Simulation summary

At the r²SCAN level, interstitial S at the asymmetric 52.2° grain boundary (3 -4 0)/(2 -11 10) (Σ75) in bcc Mo (site ranked 2 of 93 from the most stable by a learned potential, 0.67 solute atoms per nm²) (remark: not checked against measurements) shows a segregation energy from its most stable site in bulk Mo (negative if bound) of -3.02 eV.

According to r2SCAN on HSE06 geometries, the Ni_i defect in monoclinic HfO2 (charge +3, spin 1/2, about C1 symmetry, nucleus: O with 4 Hf at 2.15 to 2.34 Å and 1 Ni at 2.42 Å, 2.42 Å from the atom with the most spin) (remark: in a test radical the isotropic part was over 25% off the all-electron value) has an isotropic ¹⁷O hyperfine coupling a of -36.0 MHz and an axial ¹⁷O hyperfine coupling b (A∥ = a + 2b) of -19.8 MHz.

At the RPBE + defect scattering theory level, the F_i defect in Mo3Si (#223) (remark: not checked against measurements) shows a residual resistivity in the dilute limit of 14.9 μΩ cm per at.%.

According to r2SCAN+rVV10, the reaction Hf(NMe2)4 → C8H23HfN4* + H* (by C-H scission; Hf(NMe2)4 = tetrakis(dimethylamido)hafnium) at a full inhibitor layer of methanesulfonic acid (bound by MeSO3H → CH3SO3* + ½ H2; 5.4 per nm²) on clean (111) surface of copper (1.48 nm² supercell) (remark: not checked against measurements; an inhibitor lifts off the surface, over an unknown barrier; an unconfirmed saddle; includes a rearrangement of the surface; the inhibitors move aside, over an unknown barrier; the reference layer relaxed to a lower form) has a transition-state energy (relative to the separated reactants) of 0.45 eV and an activation barrier (from the adsorbed state) of 1.09 eV.

At the transition-state theory with Eckart tunneling on PW6B95-D3(BJ)//ωB97X-D3(BJ) level, the abstraction MoF6(g) + CH3(g) → MoF5(g) + CH3F(g) (remark: not checked against measurements) shows a log10 of the rate constant in cm³ molecule⁻¹ s⁻¹ (100 °C, high-pressure limit) of -11.4, a log10 of the rate constant in cm³ molecule⁻¹ s⁻¹ (200 °C, high-pressure limit) of -11.4, a log10 of the rate constant in cm³ molecule⁻¹ s⁻¹ (300 °C, high-pressure limit) of -11.4 and a log10 of the rate constant in cm³ molecule⁻¹ s⁻¹ (400 °C, high-pressure limit) of -11.3.

According to scalar-relativistic r2SCAN, a pair of neutral Se and Ba atoms in vacuum (pair energy minus the sum of the isolated-atom energies, lowest state found) (remark: not checked against measurements) has an interaction energy (0.3 Å apart) of 10987.0 eV, an interaction energy (0.35 Å apart) of 7477.6 eV, an interaction energy (0.4 Å apart) of 5150.5 eV, an interaction energy (0.45 Å apart) of 3637.6 eV, an interaction energy (0.5 Å apart) of 2662.5 eV and an interaction energy (0.6 Å apart) of 1529.9 eV.

According to LAK, LaAl4 (#139) (relaxed using the r2SCAN functional) has a product ρλ of resistivity and mean free path (constant mean free path, along a) of 15.3 ×10⁻¹⁶ Ω m², a product ρλ of resistivity and mean free path (constant mean free path, along c) of 11.1 ×10⁻¹⁶ Ω m² and a product ρλ of resistivity and mean free path (constant mean free path, from the conductivity's mean over directions) of 13.6 ×10⁻¹⁶ Ω m².

At the DD-PBE0 on r2SCAN geometries level, an added Mo atom in hydrogenated amorphous silicon carbide with 42% H (SiC:H) (charge state q = +2, electron chemical potential at midgap, average over the cells' most stable sites) (remark: not checked against measurements; the glass is a bond-switching model) shows a solution energy (against a free Mo atom) of -0.56 eV.

According to HSE06 on r2SCAN+rVV10 geometries, a slab model of the tetragonal Hf0.5Zr0.5O2 (001) surface (P42/nmc, free-standing, 6 cation layers) (indices based on a 3.6 × 3.6 × 5.2 Å unit cell, layered Hf/Zr ordering, 1 adsorbed NH3 per face, 26 Å² surface cell) (remark: not checked against measurements; the film left that phase as it relaxed, and what it became depends on the search; sensitive to the arrangement of H; the k-mesh can miss a band edge) has an ionisation energy (mean of both faces) of 6.02 eV, an electron affinity (mean of both faces) of 0.63 eV and a calculated band gap (counting any surface states) of 5.40 eV.

According to r2SCAN ΔSCF on r2SCAN+rVV10 geometries, an O atom (in CO; bonded to C; one of 2 alike) of reacted Mo(CO)6 (split into C4MoO4 (on Rh) and 2 × CO (on Rh)) on pristine rhodium (111) substrate (coverage 1.01 × 10¹⁴ cm⁻²) (remark: not checked against measurements; other products may be lower) has a core-level O 1s binding-energy shift (relative to O bonded to C in gaseous hexacarbonylmolybdenum, after adding the adsorbate-free surface's work function) of -4.38 eV, an initial-state part of the O 1s shift (relative to O bonded to C in gaseous hexacarbonylmolybdenum, after adding the adsorbate-free surface's work function) of -1.42 eV and a final-state (screening) part of the O 1s shift (relative to O bonded to C in gaseous hexacarbonylmolybdenum, after adding the adsorbate-free surface's work function) of -2.96 eV.

At the CCSD(T)//ωB97X-D3(BJ) level, NiF(g) + e⁻ → Ni⁻(g) + F(g) (remark: not checked against measurements) shows a thermochemical threshold energy at 0 K of 3.30 eV.

At the r2SCAN+rVV10 level, three-coordinated Ge defect (2 × Ge, 1 × O neighbors) near the interface of Ge(001) with Al2O3 (0.3 Å into the Ge from interface 2, the lower (001) face of Ge against Al2O3, total charge 0, reaction: Ge• + H2O → Ge-OH + H) (remark: one path at one site in one model; the bonds that change differ from those named; the released atom ends up bonded, not free; not checked against measurements) shows an energy of the final state relative to the neutral dangling bond alone and H2O in the gas of -0.34 eV.

At the r²SCAN level, an O atom (bonded to 2 In and 1 Ga; 2.44 Å from the defect) at an O vacancy holding two H (charge 0; as two H on metals; the missing O was bonded to 2 In, 1 Ga and 1 Zn; nearest metals Ga at 2.0 Å, In at 2.4 Å, Zn at 2.4 Å, In at 2.5 Å and In at 3.2 Å) in a-In–Ga–Zn–O with cation ratio In:Ga:Zn = 4:1:1 (remark: not checked against measurements; a learned potential made the glass; with the core hole its sign may differ) shows an initial-state O 1s binding-energy shift (relative to its element's mean in the defect-free film) of 0.26 eV and an initial-state O 1s binding-energy shift (relative to the same atom without the defect) of 0.19 eV.

According to r²SCAN, a Ga atom (neighbours O at 1.83, 1.85, 1.85 and 1.88 Å; nearest metal Ga at 2.81 Å; 2.61 Å from the defect) at interstitial H (charge 0; as H on metal; nearest metals Zn at 1.8 Å, Ga at 2.4 Å, Ga at 2.6 Å, Ga at 3.1 Å and Ga at 3.3 Å) in a-In–Ga–Zn–O with cation ratio In:Ga:Zn = 1:3:2 (remark: a learned potential made the glass; this method's Ga and In couplings were 30 to 70% too small in two measured radicals; the isotropic part lacks core polarization; this form is never the stable one in HSE06) has an isotropic ⁶⁹Ga hyperfine coupling of -24.0 MHz, a principal ⁶⁹Ga hyperfine value (smallest in size) of -23.1 MHz, a principal ⁶⁹Ga hyperfine value (middle in size) of -23.9 MHz and a principal ⁶⁹Ga hyperfine value (largest in size) of -24.9 MHz.

At the r2SCAN+rVV10 level, Sn(NMe2)4 adsorbed on hydroxylated monoclinic ZrO2(-111), with 4.5 bridging OH per nm² (not dissociated, surface concentration 0.75E14 cm-2) (remark: a bond of the surface opens) shows a shortest bond from adsorbate N to surface Zr of 2.48 Å, a shortest bond from adsorbate Sn to surface O of 2.27 Å, a largest change in Sn-N bond length on adsorption of 0.128 Å, a largest change in C-N bond length on adsorption of 0.035 Å and a largest change in C-H bond length on adsorption of -0.010 Å.

At the PBE0-D3(BJ) level, the gas-phase reaction Te(OEt)2 + NH3 → Te(NH2)(OEt) + EtOH shows a magnitude of the transition state's imaginary frequency of 207 cm-1, a N-H distance in the transition state (breaking bond) of 1.494 Å, a Te-O distance in the transition state (breaking bond) of 2.227 Å, a O-H distance in the transition state (forming bond) of 1.057 Å and a Te-N distance in the transition state (forming bond) of 2.216 Å.